r2SCAN meta-GGA gives a (11-20)-oriented Al₄PtRu₃ surface (No. 166) (6.3 Å film) a surface formation energy of 2.42 J m⁻². DFT (PBEsol) predicts that the (110) surface of La4As2TeS (Imma) (6.1 Å film) has a surface formation energy of 0.61 J m⁻². PET-OMat-S (machine-learned potential) gives a (110)-oriented RuCr₂V₃ surface (No. 123) (8.2 Å film) a surface formation energy of 2.95 J m⁻². HSE06 hybrid DFT gives a (110)-oriented AlCoIrMg surface (No. 216) (16.8 Å film) (remark: doubtful: it includes the strain energy of another functional's geometry) a surface formation energy of 0.68 J m⁻².